First-principles data

Formula, Symmetry, Method, Volume [Å³/atom]
Pt4Ni4Ge3Si5, #6, PET-OMat-S (machine-learned potential), 14.3